Simulation summary

crystal	symmetry	system	experiment	theory	remark	result
Cu2O(100) slab with 5.6 bridge-bonded OH per nm² (native Cu oxide model)	-	inhibitor layer of bis(dimethylamino)dimethylsilane (bound by SiMe2(NMe2)2 + H* → SiC4H12N* + C2H7N), in-plane cell area 1.43 nm²	-	optB88-vdW//r2SCAN+rVV10	r2SCAN+rVV10 missed its lab check on layers' densities and losses	saturated surface coverage, with filling stopped when sites run out or the energy gain per further molecule is more than 0.5 eV below that of the first 1.4 molecules per nm²
homogeneous gas reaction NbF5 + SiH3 → NbF4 + SiH3F (abstraction route)	-	-	-	transition-state theory with Eckart tunneling on ωB97M-V//ωB97X-D3(BJ)	not checked against measurements; overstated, as the saddle lies below the reactants	log₁₀ of the rate coefficient in cm³ molecule⁻¹ s⁻¹ at 100 °C in the high-pressure limit -13.9; log₁₀ of the rate coefficient in cm³ molecule⁻¹ s⁻¹ at 200 °C in the high-pressure limit -13.7; log₁₀ of the rate coefficient in cm³ molecule⁻¹ s⁻¹ at 300 °C in the high-pressure limit -13.6; log₁₀ of the rate coefficient in cm³ molecule⁻¹ s⁻¹ at 400 °C in the high-pressure limit -13.5
hexagonal close-packed Os	-	-	electron–phonon coupling constant 0.39 (empirical, from tunnelling, Tc and specific heat)	RPBE	not checked against measurements	electron-phonon coupling constant λ 0.433; λ_tr (∥ a) 0.503; transport EPC constant λ_tr (c axis) 0.466; logarithmically averaged phonon energy ħω_log 18.9 meV
CNC(CH3)NCHO adsorbed on Ir(111)	-	-	-	r2SCAN+rVV10//rev-vdW-DF2	the same calculation in rev-vdW-DF2 missed its lab check	ΔE_form (ref. CH4(g), NH3(g), H2O(g), H2(g)) 5.07 eV
otherwise H-saturated Si(001)(2×1)	-	reaction Si2H6(g) → Si2H5* + H* (dissociative adsorption; Si2H5 goes to the Ge atom and H to the Si atom) at the two atoms of one dimer (bare Si and bare Ge), in-plane supercell area 2.36 nm²	-	transition-state theory on r2SCAN+rVV10	this method missed its lab check on barriers	common logarithm of the rate constant in s⁻¹ for the adsorbed reactant to cross the barrier at 800 °C 11.3; common logarithm of the rate constant in s⁻¹ for the adsorbed reactant to cross the barrier at 1000 °C 11.5
Si(111), with one F on each top Si atom	-	-	-	HSE06//r2SCAN+rVV10	an idealized termination; a thin slab's edges, which may be those of its other face	valence band edge position vs. vacuum -7.06 eV; absolute CBM position (vacuum level at 0) -5.48 eV
isolated neutral H–Cl atom pair	-	pair energy minus the sum of the isolated-atom energies, lowest state found	-	scalar-relativistic Hartree-Fock	not checked against measurements	interatomic potential at 0.6 Å 32.54 eV; interatomic potential at 0.7 Å 16.19 eV; interatomic potential at 0.8 Å 6.857 eV; interatomic potential at 0.9 Å 1.597 eV; interatomic potential at 1 Å -1.259 eV; interatomic potential at 1.1 Å -2.684 eV
aqueous [Fe(H3SiO4)(H2O)5]⁺	-	octahedral, quintet, ligand bound by 1 O, protonated at O ×3; ligand, in any protonation state: silicate	-	ωB97M-V/SMD//B3LYP-D4 with 12 explicit outer waters	-	combined IAO charge of all outer-sphere H2O molecules 0.31 e
gas-phase dissociation InCl2(NMe3)⁺ → InCl2 + NMe3⁺	-	-	-	ωB97M-V//ωB97X-D3(BJ)	not checked against measurements	ΔE_diss(0 K) 2.18 eV
free-standing monolayer GeSe (puckered)	-	-	-	r2SCAN+rVV10	such values missed their lab check	valence band edge position relative to vacuum -4.99 eV
gaseous CCl	-	name: chloromethylidyne radical	-	CCSD(T)//ωB97X-D3(BJ)	not checked against measurements	IE_v 8.95 eV; EA (vertical) 0.83 eV; first VDE of the corresponding monoanion 1.52 eV
gas-phase dissociative ionization e⁻ + Hf(OMe)4(AsH3) → Hf(OMe)4 + AsH3⁺ + 2 e⁻	-	-	-	r2SCAN-D4//ωB97X-D3(BJ)	not checked against measurements	thermochemical onset at 0 K 9.79 eV
Cu	Fm-3m	unsupported 1.24-nm-thick nanosheet with (111) faces, made, 6 monolayers	-	r2SCAN	this method missed its lab check on elements' work functions	work function Φ 4.83 eV
gas-phase dissociative electron attachment e⁻ + HfPhCl3 → HfPhCl2⁻ + Cl	-	-	-	ωB97M-V//ωB97X-D3(BJ)	not checked against measurements	thermochemical onset at 0 K 4.31 eV
α-Al2O3	R-3c	Ga(Al) defect, total magnetic moment 1 μB for q = -1 and 0 μB for q = -2	-	HISS	one charge is never the lowest (negative U); such values missed their lab check	reorganization energy in charge state -1, from the optimized geometry of charge state -2 1.83 eV; electron–phonon coupling strength (Huang–Rhys factor) in charge state -1, from the geometry of charge state -2 39; effective mode energy in charge state -1, one-dimensional -1/-2 configuration coordinate 41 meV; reorganization energy in charge state -2, from the optimized geometry of charge state -1 1.82 eV; electron–phonon coupling strength (Huang–Rhys factor) in charge state -2, from the geometry of charge state -1 39; effective mode energy in charge state -2, one-dimensional -1/-2 configuration coordinate 41 meV
interstitial O near the interface of amorphous HfO2 on amorphous In3GaZn2O8	-	5.9 Å into the amorphous HfO2 from interface 1, bonded to 2 Hf + 1 O at charge +2, bonded to 3 Hf at charge -2	-	HSE06	one site in one model	M_tot (spin) for charge state 0 0.00 μB; length of the shortest bond formed by the O atom, with O, in the 0 charge state 1.453 angstrom; atomic charge of O in the intrinsic atomic orbital basis, charge state 0 -0.41 e